oxygen vacancy in low-density amorphous InGaZnO4 (5.53 g/cm³) (168-atom sample no. 4) was studied in HISS + transition-state theory with r²SCAN prefactors (remark: a learned potential made the glass; not checked against measurements; corrected for the glass's own relaxation), where its Ea from an Arrhenius fit of the defect diffusivity over 100–400 °C, charge state +2 equals 1.39 eV and its log10 of the frequency factor D0 for diffusion in cm²/s, charge +2, 100–400 °C equals -0.2.